{"formula": "MgCa₂BaSe₄", "sg": "#63", "case": "As dopant on a Se site (next to 4 Ca), site fraction 1/16", "xc": "PET-OMat-S (machine-learned potential)", "ΔE_sub [eV]": 2.7}
{"formula": "Fe3Al", "sg": "Fm-3m", "case": "Ge substituting for Al, 1 in 8", "xc": "r2SCAN", "ΔE_sub [eV]": 0.4}